First-principles data

crystal; space group; theory; a [angstrom]; unit cell dimension c [angstrom]
Ga2NP; P3m1; GGA-PBE; 3.554; 5.900